Calculated properties

r2SCAN gives Zr3Ti3N [Fd-3m] a largest atomic moment of 0.89 μB, a magnetisation of 0.27 T, a size of the spin polarisation at Fermi level of 3 % and a lead of parallel spins over the best other order of 36 meV per magnetic atom.
r²SCAN+rVV10 gives Ta3WS8 [Imm2] a largest atomic moment of 0.31 μB, a magnetisation of 0.00 T, a size of the spin polarisation at Fermi level of 0.00 % and a lead of parallel spins over the best other order of -36 meV per magnetic atom.
r2SCAN gives HfTi4Bi4 [I4/m] a largest atomic moment of 0.88 μB, a magnetisation of 0.24 T, a size of the spin polarisation at Fermi level of 38 % and a lead of parallel spins over the best other order of 7 meV per magnetic atom.
r2SCAN gives In5Se8 [P-42m] (remark: the magnetic order is undecided) a largest atomic moment of 0.16 μB, a magnetisation of 0.03 T, a size of the spin polarisation at Fermi level of 78 % and a lead of parallel spins over the best other order of 0.0 meV per magnetic atom.
r2SCAN gives La5Os2O12 [C2/m] a largest atomic moment of 0.69 μB, a magnetisation of 0.00 T and a lead of parallel spins over the best other order of -36 meV per magnetic atom.
r2SCAN gives NaCd3O4 [Pm-3m] (remark: the magnetic order is undecided) a largest atomic moment of 0.16 μB, a magnetisation of 0.08 T, a size of the spin polarisation at Fermi level of 29 % and a lead of parallel spins over the best other order of 3 meV per magnetic atom.
r2SCAN predicts that PbFCl-type gadolinium oxide chloride has a largest atomic moment of 6.86 μB, a magnetisation of 0.00 T and a lead of parallel spins over the best other order of -4 meV per magnetic atom.
r²SCAN+U gives Fe2Al2Sb2O9 [Pbam] a largest atomic moment of 3.97 μB, a magnetisation of 0.00 T and a lead of parallel spins over the best other order of -13 meV per magnetic atom.
r²SCAN+U gives Tl2MoF6 [P-3m1] (remark: the magnetic order is undecided) a largest atomic moment of 1.12 μB, a magnetisation of 0.16 T and a lead of parallel spins over the best other order of 0.0 meV per magnetic atom.
r²SCAN+U gives TiV2O4 [Cmmm] a largest atomic moment of 2.11 μB, a magnetisation of 0.00 T and a lead of parallel spins over the best other order of -213 meV per magnetic atom.
r²SCAN+U predicts that CaPrCrO4 [Cmc2_1] (remark: 4f moments left out) has a largest atomic moment of 2.31 μB, a magnetisation of 0.00 T and a lead of parallel spins over the best other order of -87 meV per magnetic atom.
r²SCAN+U predicts that Na5Mn3Sb2O10 [P1] (remark: the magnetic order is undecided) has a largest atomic moment of 4.23 μB, a magnetisation of 0.24 T and a lead of parallel spins over the best other order of -24 meV per magnetic atom.
r2SCAN predicts that GdCo3Si2 [Imma] has a largest atomic moment of 7.06 μB, a magnetisation of 1.01 T, a size of the spin polarisation at Fermi level of 22 % and a lead of parallel spins over the best other order of 7 meV per magnetic atom.
r2SCAN predicts that Mo3Cr2MnB4 [Amm2] has a largest atomic moment of 2.79 μB, a magnetisation of 0.00 T, a size of the spin polarisation at Fermi level of 0.00 % and a lead of parallel spins over the best other order of -4 meV per magnetic atom.
r2SCAN predicts that Ti3ZnO [P4/mbm] has a largest atomic moment of 0.38 μB, a magnetisation of 0.00 T, a size of the spin polarisation at Fermi level of 0.00 % and a lead of parallel spins over the best other order of -6 meV per magnetic atom.
r2SCAN predicts that Li3Ni2Al3 [P-62m] (remark: the magnetic order is undecided) has a largest atomic moment of 0.07 μB, a magnetisation of 0.01 T, a size of the spin polarisation at Fermi level of 15 % and a lead of parallel spins over the best other order of 1 meV per magnetic atom.